Calculated properties

the aqueous conversion of [Ru(C2H3O2)2(OH)(H2O)3] (octahedral, doublet, ligand bound by 2 carboxyl O) to [Ru(C2H3O2)2(OH)(H2O)2] (octahedral, doublet, ligand bound by 3 carboxyl O) (balanced by liquid water; ligand, in any protonation state: acetate) was studied in LC-ωPBE-D3(BJ)/SMD//B3LYP-D4 with no outer waters (remark: not checked against measurements), where its ΔG° at 25 °C equals 17.5 kJ/mol.

the aqueous conversion of [Sc(C2H4NO2)(OH)(H2O)4]⁺ (pentagonal bipyramidal, singlet, ligand bound by 1 amine N and 1 carboxyl O) to [Sc(C2H5NO2)(OH)2(H2O)3]⁺ (octahedral, singlet, ligand bound by 1 carboxyl O, protonated at amine N) (balanced by liquid water; ligand, in any protonation state: glycinate) was studied in LC-ωPBE-D3(BJ)/SMD//B3LYP-D4 with no outer waters (remark: not checked against measurements), where its ΔG° at 25 °C equals 7.0 kJ/mol.

the aqueous conversion of [Ge(C6H4O2)(H2O)] (trigonal pyramidal, singlet, ligand bound by 2 phenolic O) to [Ge(C6H4O2)] (bent, singlet, ligand bound by 2 phenolic O) (balanced by liquid water; ligand, in any protonation state: catecholate) was studied in PBE0-D3(BJ)/SMD//B3LYP-D4 with no outer waters (remark: not checked against measurements), where its ΔG° at 25 °C equals 8.0 kJ/mol.

the aqueous conversion of [WO(C4H4O6)(OH)(H2O)] (distorted square pyramidal, doublet, ligand bound by 1 alcohol O and 1 carboxyl O, protonated at alcohol O and carboxyl O) to [WO(C4H5O6)(OH)2(H2O)2] (octahedral, doublet, ligand bound by 1 carboxyl O, protonated at alcohol O ×2 and carboxyl O) (balanced by liquid water; ligand, in any protonation state: L-tartrate) was studied in LC-ωPBE-D3(BJ)/SMD//B3LYP-D4 with no outer waters (remark: not checked against measurements), where its ΔG° at 25 °C equals 12.1 kJ/mol.

Within r2SCAN-D4/SMD//B3LYP-D4 with no outer waters, the aqueous conversion of [Cd(C3H4N2)2(H2O)4]²⁺ (octahedral, singlet, ligand bound by 2 ring N, protonated at ring N ×2) to [Cd(C3H4N2)2(H2O)3]²⁺ (trigonal bipyramidal, singlet, ligand bound by 2 ring N, protonated at ring N ×2) (balanced by liquid water; ligand, in any protonation state: pyrazole) (remark: not checked against measurements) is found to have a ΔG° at 25 °C of 9.9 kJ/mol.

the aqueous conversion of [VF3(OH)(H2O)2]⁻ (distorted octahedral, triplet) to [VF3(OH)]⁻ (tetrahedral, triplet) (balanced by liquid water) was studied in PBE0-D3(BJ)/SMD//B3LYP-D4 with no outer waters (remark: not checked against measurements), where its ΔG° at 25 °C equals -0.8 kJ/mol.

Within r2SCAN-D4/SMD//B3LYP-D4 with no outer waters, the aqueous conversion of [Bi(C6H6O7)(H2O)5]⁺ (distorted dodecahedral, singlet, ligand bound by 1 alcohol OH and 2 carboxyl O, protonated at carboxyl O and coordinated alcohol O) to [Bi(C6H6O7)(H2O)3]⁺ (pentagonal pyramidal, singlet, ligand bound by 1 alcohol OH and 2 carboxyl O, protonated at carboxyl O and coordinated alcohol O) (balanced by liquid water; ligand, in any protonation state: citrate) (remark: not checked against measurements) is found to have a ΔG° at 25 °C of 2.8 kJ/mol.

the aqueous conversion of [Zr(C4H4O5)(H2O)5]²⁺ (distorted capped trigonal prismatic, singlet, ligand bound by 1 alcohol O and 1 carboxyl O, protonated at carboxyl O) to [Zr(C4H5O5)(OH)(H2O)4]²⁺ (pentagonal bipyramidal, singlet, ligand bound by 1 alcohol OH and 1 carboxyl O, protonated at carboxyl O and coordinated alcohol O) (balanced by liquid water; ligand, in any protonation state: L-malate) was studied in PBE0-D3(BJ)/SMD//B3LYP-D4 with no outer waters (remark: not checked against measurements), where its ΔG° at 25 °C equals 5.1 kJ/mol.

the aqueous conversion of [Ru(C2H6O7P2)(H2O)4] (octahedral, singlet, ligand bound by 2 phosphoryl O, protonated at alcohol O and phosphoryl O ×2) to [Ru(C2H6O7P2)(H2O)5] (octahedral, singlet, ligand bound by 1 phosphoryl O, protonated at alcohol O and phosphoryl O ×2) (balanced by liquid water; ligand, in any protonation state: 1-hydroxyethane-1,1-diphosphonate) was studied in ωB97M-V/SMD//B3LYP-D4 with no outer waters (remark: not checked against measurements), where its ΔG° at 25 °C equals 11.4 kJ/mol.

Within r2SCAN-D4/SMD//B3LYP-D4 with no outer waters, the aqueous conversion of [Ba(NO3)(H2O)8]⁺ (capped square antiprismatic, singlet, ligand bound by 1 O) to [Ba(NO3)(H2O)6]⁺ (dodecahedral, singlet, ligand bound by 2 O) (balanced by liquid water; ligand, in any protonation state: nitrate) (remark: not checked against measurements) is found to have a ΔG° at 25 °C of -5.8 kJ/mol.

the aqueous conversion of [Ru(C6H18N4)(H2O)2]³⁺ (octahedral, doublet, ligand bound by 4 amine N) to [Ru(C6H19N4)(OH)(H2O)2]³⁺ (octahedral, doublet, ligand bound by 3 amine N, protonated at amine N) (balanced by liquid water; ligand, in any protonation state: triethylenetetramine) was studied in ωB97M-V/SMD//B3LYP-D4 with no outer waters (remark: not checked against measurements), where its ΔG° at 25 °C equals 22.6 kJ/mol.

Within ωB97M-V/SMD//B3LYP-D4 with 12 explicit outer waters and a learned potential's vibrations, the aqueous conversion of [Sn(C2H7O7P2)(H2O)3]⁺ (seesaw, singlet, ligand bound by 1 phosphoryl O, protonated at alcohol O and phosphoryl O ×3) to [Sn(C2H7O7P2)(H2O)2]⁺ (square pyramidal, singlet, ligand bound by 1 alcohol OH and 2 phosphoryl O, protonated at coordinated alcohol O and phosphoryl O ×3) (balanced by liquid water; ligand, in any protonation state: 1-hydroxyethane-1,1-diphosphonate) (remark: not checked against measurements; unsure by about 10 kJ/mol) is found to have a ΔG° at 25 °C of 15.0 kJ/mol.

Within r2SCAN-D4/SMD//B3LYP-D4 with no outer waters, the aqueous conversion of [Cr(C2H7O7P2)(H2O)5]²⁺ (octahedral, quartet, ligand bound by 1 phosphoryl O, protonated at alcohol O and phosphoryl O ×3) to [Cr(C2H7O7P2)(H2O)4]²⁺ (octahedral, quartet, ligand bound by 2 phosphoryl O, protonated at alcohol O and phosphoryl O ×3) (balanced by liquid water; ligand, in any protonation state: 1-hydroxyethane-1,1-diphosphonate) (remark: not checked against measurements) is found to have a ΔG° at 25 °C of -5.5 kJ/mol.

Within PBE0-D3(BJ)/SMD//B3LYP-D4 with no outer waters, the aqueous conversion of [Ru(H2PO4)(OH)3(H2O)2] (octahedral, triplet, ligand bound by 1 phosphoryl O, protonated at phosphoryl O ×2) to [Ru(H2PO4)(OH)3(H2O)2] (octahedral, singlet, ligand bound by 1 phosphoryl O, protonated at phosphoryl O ×2) (ligand, in any protonation state: phosphate) (remark: not checked against measurements) is found to have a ΔG° at 25 °C of 36.9 kJ/mol.

the aqueous conversion of [RuO3(C2H5NO2)(H2O)] (trigonal bipyramidal, triplet, ligand bound by 1 amine N, protonated at carboxyl O) to [RuO2(C2H4NO2)(OH)(H2O)] (octahedral, singlet, ligand bound by 1 amine N and 1 carboxyl O) (balanced by liquid water; ligand, in any protonation state: glycinate) was studied in PBE0-D3(BJ)/SMD//B3LYP-D4 with no outer waters (remark: not checked against measurements), where its ΔG° at 25 °C equals 21.6 kJ/mol.

the aqueous conversion of [Cd(C2O4)2(H2O)2]²⁻ (distorted octahedral, singlet, ligand bound by 4 carboxyl O) to [Cd(C2O4)2(H2O)]²⁻ (trigonal bipyramidal, singlet, ligand bound by 4 carboxyl O) (balanced by liquid water; ligand, in any protonation state: oxalate) was studied in ωB97M-V/SMD//B3LYP-D4 with no outer waters (remark: not checked against measurements), where its ΔG° at 25 °C equals -0.3 kJ/mol.

the aqueous conversion of [ZnBr2(H2O)2] (tetrahedral, singlet) to [ZnBr2(H2O)3] (trigonal bipyramidal, singlet) (liquid water as the balancing species) was studied in ωB97M-V/SMD//B3LYP-D4 with 12 explicit outer waters and a learned potential's vibrations (remark: not checked against measurements; unsure by about 10 kJ/mol; a structure keeps a stray imaginary mode), where its ΔG° at 25 °C equals 15.0 kJ/mol.

Within PBE0-D3(BJ)/SMD//B3LYP-D4 with no outer waters, the aqueous conversion of [Pb(H3SiO4)(OH)(H2O)2] (seesaw, singlet, ligand bound by 1 O, protonated at O ×3) to [Pb(H3SiO4)(OH)(H2O)] (trigonal pyramidal, singlet, ligand bound by 1 O, protonated at O ×3) (balanced by liquid water; ligand, in any protonation state: silicate) (remark: not checked against measurements) is found to have a ΔG° at 25 °C of -6.5 kJ/mol.